DFT (PBEsol) gives Li2SiGe3As6 (space group P1) a DOS near E_F (about ±0.4 eV) of 0.117 states/eV per atom, a modulus of rigidity (Hill average) of 22.37 GPa, an E_Hill of 58.15 GPa, a frequency of the highest optical mode at Γ in the computed cell of 431.9 cm-1, an E_mix (ref. LiGe2As3 and LiSi2As3, both Imm2) of -0.138 meV atom⁻¹ and a polycrystalline Poisson's ratio ν (Hill average) of 0.300.

DFT (PBEsol) gives a neutral V(Mg) center in triclinic Pd8Pt3Mg2 (space group P-1, triclinic) (periodic cell with 26 atoms) a DOS near E_F (about ±0.4 eV) of 1.189 states/eV per atom.